InSnSb (P3m1), -0.75% uniaxial strain along [0001] by LAK -> density of states within about 0.2 eV of the Fermi energy 0.359 states/eV per atom
bcc tantalum, +2% uniaxial strain along [001] by DFT (PBEsol) -> density of states within about 0.2 eV of the Fermi energy 1.339 states/eV per atom, mean magnitude of the group velocity on the Fermi surface 5.985 10⁵ m/s, directionally averaged bare plasma frequency 9.014 eV, ab-plane unscreened plasma frequency 9.113 eV, intraband plasma energy for polarisation parallel to the c axis 8.811 eV, directionally averaged resistivity–mean free path product 4.171 10⁻¹⁶ Ω m²; vs experiment: unstrained Ta (Im-3m): plasma energy = 6.2 eV
TaRuAl (Imma) by HSEsol -> density of states within about 0.2 eV of the Fermi energy 0.556 states/eV per atom
Hf4RhZn (P4/mmm) by TM -> density of states within about 0.2 eV of the Fermi energy 0.607 states/eV per atom
Mo4IrPt3 (Amm2) by HSE06 hybrid DFT -> density of states within about 0.2 eV of the Fermi energy 0.419 states/eV per atom
chalcopyrite CuTlTe2 by DFT-LDA -> density of states within about 0.2 eV of the Fermi energy 0.110 states/eV per atom
SrCdZn2Sn (Imm2) by r2SCAN meta-GGA -> density of states within about 0.2 eV of the Fermi energy 0.357 states/eV per atom, directionally averaged bare plasma frequency 5.470 eV, directionally averaged resistivity–mean free path product 14.79 10⁻¹⁶ Ω m²
Mg2Pd3Zn (P4/mmm) by r2SCAN+SOC -> density of states within about 0.2 eV of the Fermi energy 0.288 states/eV per atom
Pt7Te (Fm-3m) by HSE12 -> density of states within about 0.2 eV of the Fermi energy 0.864 states/eV per atom
HfZrSn (I4mm) by OFR2 -> density of states within about 0.2 eV of the Fermi energy 0.515 states/eV per atom, mean magnitude of the group velocity on the Fermi surface 3.085 10⁵ m/s
AuBiOSe (Cmme) by DFT (PBEsol) -> density of states within about 0.2 eV of the Fermi energy 0.035 states/eV per atom, polycrystalline shear modulus in the Voigt-Reuss-Hill approximation 29.55 GPa, isotropic Young's modulus in the Voigt–Reuss–Hill (VRH) scheme 79.63 GPa, Poisson's ratio (Voigt–Reuss–Hill average) 0.347, speed of sound (longitudinal, polycrystalline) 3.409 km/s, polycrystalline shear wave velocity 1.649 km/s
Ru3AgNi2 (P3m1) by HSE06 hybrid DFT -> density of states within about 0.2 eV of the Fermi energy 0.407 states/eV per atom, spin polarisation of the electronic states near the Fermi level 5.86 %, maximum spin magnetic moment on a single atom 1.144 Bohr magnetons
rhodium aluminide (RhAl) (P42/mmc) by WC -> density of states within about 0.2 eV of the Fermi energy 0.656 states/eV per atom
Ti3NbC2N2 (Cmmm) by r2SCAN+SOC -> density of states within about 0.2 eV of the Fermi energy 0.355 states/eV per atom
Na2MgSbH (P4/mmm) by vdW-DF2 -> density of states within about 0.2 eV of the Fermi energy 0.171 states/eV per atom
B1 indium phosphide, -2.25% uniaxial strain along [111], other dimensions held by M06-SX -> density of states within about 0.2 eV of the Fermi energy 0.359 states/eV per atom, mean magnitude of the group velocity on the Fermi surface 8.637 10⁵ m/s, ΔE vs. the undeformed cell 5.301 meV atom⁻¹, longitudinal stress in uniaxial tension (+) or compression (−) -3.216 GPa
NbRuRhGa (F-43m) by WC -> density of states within about 0.2 eV of the Fermi energy 1.077 states/eV per atom, mean magnitude of the group velocity on the Fermi surface 2.305 10⁵ m/s
V4GaPb (P4/mmm) by DFT (PBEsol) -> density of states within about 0.2 eV of the Fermi energy 0.653 states/eV per atom, polycrystalline shear modulus in the Voigt-Reuss-Hill approximation 82.00 GPa, isotropic Young's modulus in the Voigt–Reuss–Hill (VRH) scheme 209.2 GPa, stiffness matrix element C11 250.2 GPa, stiffness matrix element C12 133.0 GPa, stiffness matrix element C13 100.6 GPa
Pd3PtGe4 (Pm) by DFT-LDA -> density of states within about 0.2 eV of the Fermi energy 0.270 states/eV per atom
MgCd2Bi2 (P-3m1) by r2SCAN meta-GGA -> density of states within about 0.2 eV of the Fermi energy 0.217 states/eV per atom
Cr2FeAl (Pmmm), -2.4% biaxial strain in the (001) plane by DFT (PBEsol) -> density of states within about 0.2 eV of the Fermi energy 0.984 states/eV per atom, mean magnitude of the group velocity on the Fermi surface 2.551 10⁵ m/s, maximum spin magnetic moment on a single atom 0.000 Bohr magnetons, ΔE vs. the undeformed cell 14.84 meV atom⁻¹, average of the two in-plane principal stresses (tension taken as positive) -8.147 GPa
BaScSe2 (R-3m) by HISS -> density of states within about 0.2 eV of the Fermi energy 0.402 states/eV per atom, mean magnitude of the group velocity on the Fermi surface 5.841 10⁵ m/s
ScMn2Si2 (I4/mmm) by PBEsol+SOC -> density of states within about 0.2 eV of the Fermi energy 0.586 states/eV per atom, maximum spin magnetic moment on a single atom 1.778 Bohr magnetons, maximum absolute local orbital moment 0.026 Bohr magnetons
TaAu5 (C2/m), at 6 GPa by DFT (PBEsol) -> density of states within about 0.2 eV of the Fermi energy 0.441 states/eV per atom